Calculated properties

Calculations on Sc_{Si} in Si (lowest-energy structure taken separately for each charge) with hybrid DFT (HSE06) yield a transition level above valence band (+1/0) of 0.20 eV, a pressure coefficient of the transition level's height above the valence band (+1/0) of 50 meV/GPa and a pressure coefficient of the transition level's depth below the conduction band (+1/0) of -68 meV/GPa. Calculations on La on Sr's site in cubic SrTiO3 (space group Pm-3m) with r²SCAN with HSE06 band edges + a hydrogenic model with r²SCAN's band mass (remark: less sure for a partly filled d or f shell; the host's gap is unsure; this method missed its lab check) yield a transition level above valence band (+1/0) of 3.33 eV and a transition level below conduction band (+1/0) of 0.00 eV.